Calculated properties

Crystal & Space group & Theory & Mass per unit volume [g cm⁻³] & Mean nearest-neighbor separation [Å] & Cell length a [Å] & Lattice parameter c [Å] & Mean separation ⟨d⟩ between niobium and its 11 closest neighbors [Å] \\
\hline
Nb3Zr3GeSi2 & P-62m, #189 & DFT (r2SCAN) & 6.843 & 2.719 & 7.245 & 3.636 & 3.009 \\